alpha-Al2O3 (space group R-3c), In on Al's site, charge -2, In relaxed off the site, no free-carrier scattering, 1e20 defects/cm³
functional: HSE06 (partly with r²SCAN force constants) + T-matrix and Boltzmann transport
remark: the same calculation in r2SCAN missed its lab check on dopants that give free carriers; the defect's scattering is probably a little low
average rate of phonon scattering by defects at 2 THz: 3.7 ns⁻¹
average rate of phonon scattering by defects at 3 THz: 130 ns⁻¹
average rate of phonon scattering by defects at 4 THz: 380 ns⁻¹
average rate of phonon scattering by defects at 6 THz: 200 ns⁻¹
average rate of phonon scattering by defects at 8 THz: 220 ns⁻¹
average rate of phonon scattering by defects at 12 THz: 280 ns⁻¹

w-aluminium nitride, substitutional Re impurity at the Al site (Re<sub>Al</sub>), defect conc. 1E20/cm3, q = +2, 2 unpaired e⁻, excl. free-carrier scattering
functional: PBEsol (partly with r²SCAN force constants) + T-matrix and Boltzmann transport
remark: the same calculation in r2SCAN missed its lab check on dopants that give free carriers; the defect's scattering is probably a little low; leaves out scattering by the defect's spin or reorientation
average rate of phonon scattering by defects at 2 THz: 100 ns⁻¹
average rate of phonon scattering by defects at 3 THz: 200 ns⁻¹
average rate of phonon scattering by defects at 4 THz: 260 ns⁻¹
average rate of phonon scattering by defects at 6 THz: 81 ns⁻¹
average rate of phonon scattering by defects at 8 THz: 110 ns⁻¹
average rate of phonon scattering by defects at 12 THz: 150 ns⁻¹

diamond (carbon), substitutional O dopant (O<sub>C</sub>), 1E20 defects/cc, defect charge -2, free-carrier scattering off
functional: HSE06 (partly with r²SCAN force constants) + T-matrix and Boltzmann transport
remark: the same calculation in r2SCAN missed its lab check on dopants that give free carriers; from a small supercell, whose images affect the defect strongly
average rate of phonon scattering by defects at 4 THz: 0.51 ns⁻¹
average rate of phonon scattering by defects at 6 THz: 3.5 ns⁻¹
average rate of phonon scattering by defects at 8 THz: 120 ns⁻¹
average rate of phonon scattering by defects at 12 THz: 180 ns⁻¹
average rate of phonon scattering by defects at 16 THz: 150 ns⁻¹
average rate of phonon scattering by defects at 24 THz: 120 ns⁻¹

3C-carborundum (space group F-43m), substitutional Bi impurity at the C site (Bi<sub>C</sub>), 1E20 defects/cc, defect charge +1, free-carrier scattering off
functional: HSE06 (partly with r²SCAN force constants) + T-matrix and Boltzmann transport
remark: the same calculation in r2SCAN missed its lab check on dopants that give free carriers; the defect's scattering is probably a little low
average rate of phonon scattering by defects at 2 THz: 9.4 ns⁻¹
average rate of phonon scattering by defects at 3 THz: 1000 ns⁻¹
average rate of phonon scattering by defects at 4 THz: 130 ns⁻¹
average rate of phonon scattering by defects at 6 THz: 54 ns⁻¹
average rate of phonon scattering by defects at 8 THz: 130 ns⁻¹
average rate of phonon scattering by defects at 12 THz: 120 ns⁻¹

zinc blende GeSi, substitutional Ca impurity at the Ge site (Ca<sub>Ge</sub>), 1×10²⁰ cm⁻³ of off-center calcium in the -2 charge state, ordered host model, no scattering by free electrons or holes
functional: HSE06 (partly with r²SCAN force constants) + T-matrix and Boltzmann transport
remark: the same calculation in r2SCAN missed its lab check on dopants that give free carriers; from a small supercell, whose images affect the defect strongly; the real, disordered material conducts heat much less well
average rate of phonon scattering by defects at 0.5 THz: 0.083 ns⁻¹
average rate of phonon scattering by defects at 1 THz: 1.5 ns⁻¹
average rate of phonon scattering by defects at 1.5 THz: 13 ns⁻¹
average rate of phonon scattering by defects at 2 THz: 160 ns⁻¹
average rate of phonon scattering by defects at 3 THz: 160 ns⁻¹
average rate of phonon scattering by defects at 4 THz: 120 ns⁻¹

α-gallia (space group R-3c), substitutional Fe impurity at the Ga site (Fe<sub>Ga</sub>), charge q = 0, 2S = 5, n<sub>def</sub> = 1×10²⁰ cm⁻³
functional: r²SCAN + T-matrix and Boltzmann transport
remark: this method missed its lab check; leaves out scattering by the defect's spin or reorientation
average rate of phonon scattering by defects at 1.5 THz: 0.033 ns⁻¹
average rate of phonon scattering by defects at 2 THz: 0.11 ns⁻¹
average rate of phonon scattering by defects at 3 THz: 0.68 ns⁻¹
average rate of phonon scattering by defects at 4 THz: 2.9 ns⁻¹
average rate of phonon scattering by defects at 6 THz: 2.0 ns⁻¹
average rate of phonon scattering by defects at 8 THz: 5.2 ns⁻¹

zinc blende indium monoarsenide (space group F-43m), substitutional H impurity at the As site (H<sub>As</sub>), q = +2, H relaxed off-site to a vacancy–interstitial-like geometry, no electron–phonon scattering, defect density 1e20 cm⁻³
functional: r²SCAN + T-matrix and Boltzmann transport
remark: this method missed its lab check on dopants that give free carriers; the defect's scattering is probably a little low; the host's gap nearly or wholly closes in this functional
average rate of phonon scattering by defects at 0.5 THz: 0.80 ns⁻¹
average rate of phonon scattering by defects at 1 THz: 35 ns⁻¹
average rate of phonon scattering by defects at 1.5 THz: 80 ns⁻¹
average rate of phonon scattering by defects at 2 THz: 78 ns⁻¹

monoclinic hafnium dioxide, substitutional Mo impurity at the Hf site (Mo<sub>Hf</sub>), 1E20 defects/cc, defect charge +2, free-carrier scattering off
functional: HSE06 (partly with r²SCAN force constants) + T-matrix and Boltzmann transport
remark: the same calculation in r2SCAN missed its lab check on dopants that give free carriers; the defect's scattering is probably a little low; the host's anharmonic force constants fit less well than usual
average rate of phonon scattering by defects at 1.5 THz: 1.8 ns⁻¹
average rate of phonon scattering by defects at 2 THz: 6.5 ns⁻¹
average rate of phonon scattering by defects at 3 THz: 39 ns⁻¹
average rate of phonon scattering by defects at 4 THz: 58 ns⁻¹
average rate of phonon scattering by defects at 6 THz: 77 ns⁻¹
average rate of phonon scattering by defects at 8 THz: 120 ns⁻¹

ZnInGaO<sub>4</sub> (IGZO) (space group R3m), substitutional La impurity at the Ga site (La<sub>Ga</sub>), ordered approximant, 1×10²⁶ neutral defects/m³
functional: HSE06 (partly with r²SCAN force constants) + T-matrix and Boltzmann transport
remark: the same calculation in r2SCAN missed its lab check; the real, disordered material conducts heat much less well
average rate of phonon scattering by defects at 0.5 THz: 0.018 ns⁻¹
average rate of phonon scattering by defects at 1 THz: 0.42 ns⁻¹
average rate of phonon scattering by defects at 1.5 THz: 4.8 ns⁻¹
average rate of phonon scattering by defects at 2 THz: 130 ns⁻¹
average rate of phonon scattering by defects at 3 THz: 62 ns⁻¹
average rate of phonon scattering by defects at 4 THz: 42 ns⁻¹

elemental silicon-I, interstitial Fe (Fe<sub>i</sub>), charge q = 0, 2S = 2, n<sub>def</sub> = 1×10²⁰ cm⁻³
functional: r²SCAN + T-matrix and Boltzmann transport
remark: this method missed its lab check; leaves out scattering by the defect's spin or reorientation
average rate of phonon scattering by defects at 1 THz: 0.12 ns⁻¹
average rate of phonon scattering by defects at 1.5 THz: 0.70 ns⁻¹
average rate of phonon scattering by defects at 2 THz: 2.9 ns⁻¹
average rate of phonon scattering by defects at 3 THz: 38 ns⁻¹
average rate of phonon scattering by defects at 4 THz: 86 ns⁻¹
average rate of phonon scattering by defects at 6 THz: 100 ns⁻¹

zinc blende boron monoarsenide, substitutional Mo impurity at the B site (Mo<sub>B</sub>), 1E20 defects/cc, defect charge -1, free-carrier scattering off
functional: r²SCAN + T-matrix and Boltzmann transport
remark: this method missed its lab check on dopants that give free carriers
average rate of phonon scattering by defects at 1.5 THz: 0.80 ns⁻¹
average rate of phonon scattering by defects at 2 THz: 3.6 ns⁻¹
average rate of phonon scattering by defects at 3 THz: 200 ns⁻¹
average rate of phonon scattering by defects at 4 THz: 96 ns⁻¹
average rate of phonon scattering by defects at 6 THz: 80 ns⁻¹
average rate of phonon scattering by defects at 8 THz: 43 ns⁻¹

zinc blende boron nitride, substitutional Sb impurity at the B site (Sb<sub>B</sub>), charge q = 0, n<sub>def</sub> = 1×10²⁰ cm⁻³
functional: HSE06 (partly with r²SCAN force constants) + T-matrix and Boltzmann transport
remark: the same calculation in r2SCAN missed its lab check; from a small supercell, whose images affect the defect strongly
average rate of phonon scattering by defects at 3 THz: 3.8 ns⁻¹
average rate of phonon scattering by defects at 4 THz: 24 ns⁻¹
average rate of phonon scattering by defects at 6 THz: 830 ns⁻¹
average rate of phonon scattering by defects at 8 THz: 170 ns⁻¹
average rate of phonon scattering by defects at 12 THz: 240 ns⁻¹
average rate of phonon scattering by defects at 16 THz: 180 ns⁻¹